Computed values

With DFT-r2SCAN, we obtain for CaMg2 (P63/mmc) a plasma energy (a) of 4.2 eV and a plasma energy (c) of 4.4 eV.
Calculations on tetragonal Sc3NiPd2 (P4/mmm) with DFT-r2SCAN yield a plasma energy of 6.3 eV, a root mean square Fermi speed of 0.65 ×10⁶ m/s, a states of both spins at Fermi level of 0.61 per eV per atom, an electron phonon coupling lambda of 0.35, a transport electron phonon coupling of 0.42 and a phonon energy below which half of the transport coupling lies of 9.7 meV.
With PBEsol + spin-orbit coupling, we obtain for tetragonal Pd5SnP (P4/mmm) a plasma energy of 4.4 eV, a root mean square Fermi speed of 0.53 ×10⁶ m/s, a coupling weighted logarithmic mean phonon energy of 13 meV, a coupling weighted root mean square phonon energy of 18 meV, a lambda times mean square phonon energy of 110 meV² and a phonon energy below which half of lambda lies of 13 meV.
Calculations on NbS (P-6m2) with DFT-r2SCAN yield a plasma energy of 6.1 eV, a root mean square Fermi speed of 0.59 ×10⁶ m/s, a states of both spins at Fermi level of 0.64 per eV per atom, an electron phonon coupling lambda of 0.60, a transport electron phonon coupling of 0.66 and a phonon energy below which half of the transport coupling lies of 20 meV.
Calculations on cubic Mg6Cu16Si7 (Fm-3m) with DFT-r2SCAN yield a plasma energy of 4.5 eV, a root mean square Fermi speed of 0.75 ×10⁶ m/s, a states of both spins at Fermi level of 0.18 per eV per atom, an electron phonon coupling lambda of 0.22, a transport electron phonon coupling of 0.22 and a phonon energy below which half of the transport coupling lies of 19 meV.
With DFT-r2SCAN, we obtain for hexagonal BaSn3 (P6_3/mmc) a plasma energy (a) of 2.7 eV and a plasma energy (c) of 8.2 eV.
Calculations on Mg3Zr12Zn (P4/mmm) with DFT-r2SCAN yield a plasma energy of 2.3 eV, a root mean square Fermi speed of 0.24 ×10⁶ m/s, a states of both spins at Fermi level of 0.83 per eV per atom, an electron phonon coupling lambda of 0.56, a transport electron phonon coupling of 0.56 and a phonon energy below which half of the transport coupling lies of 14 meV.
Calculations on tetragonal NiIrZn2 (P4/mmm) with PBEsol + spin-orbit coupling yield a plasma energy (a) of 5.3 eV and a plasma energy (c) of 4.6 eV.
With DFT-r2SCAN, we obtain for tetragonal Ni2ZnAl (P4/mmm) a plasma energy of 6.3 eV, a root mean square Fermi speed of 0.61 ×10⁶ m/s, a states of both spins at Fermi level of 0.49 per eV per atom, an electron phonon coupling lambda of 0.27, a transport electron phonon coupling of 0.31 and a phonon energy below which half of the transport coupling lies of 16 meV.
Calculations on tetragonal Y3Ni4B4C3 (I4/mmm) with DFT-r2SCAN yield a plasma energy (a) of 3.4 eV and a plasma energy (c) of 2.6 eV.
With DFT-r2SCAN, we obtain for hexagonal TbPdTl (P-62m) a plasma energy (a) of 2.7 eV and a plasma energy (c) of 4.9 eV.
Calculations on Ho5S7 (C2/m) with DFT-r2SCAN yield a plasma energy of 2.2 eV, a root mean square Fermi speed of 0.62 ×10⁶ m/s, a coupling weighted logarithmic mean phonon energy of 15 meV, a coupling weighted root mean square phonon energy of 20 meV, a lambda times mean square phonon energy of 110 meV² and a phonon energy below which half of lambda lies of 14 meV.
Calculations on tetragonal YPt5Sb (P4/mmm) with PBEsol + spin-orbit coupling yield a plasma energy (a) of 2.0 eV and a plasma energy (c) of 2.7 eV.
Calculations on NiAs-type CuSn (P6_3/mmc) with DFT-r2SCAN yield a plasma energy (a) of 8.6 eV and a plasma energy (c) of 7.7 eV.
With PBEsol + spin-orbit coupling, we obtain for tetragonal Ti2Ta2In (I4/mmm) a plasma energy of 4.4 eV, a root mean square Fermi speed of 0.37 ×10⁶ m/s, a states of both spins at Fermi level of 0.94 per eV per atom, an electron phonon coupling lambda of 0.51, a transport electron phonon coupling of 0.51 and a phonon energy below which half of the transport coupling lies of 15 meV.
With DFT-r2SCAN, we obtain for sudburyite (PdSb) (P6_3/mmc) a plasma energy of 6.8 eV, a root mean square Fermi speed of 0.94 ×10⁶ m/s, a coupling weighted logarithmic mean phonon energy of 9.1 meV, a coupling weighted root mean square phonon energy of 11 meV, a lambda times mean square phonon energy of 69 meV² and a phonon energy below which half of lambda lies of 8.1 meV.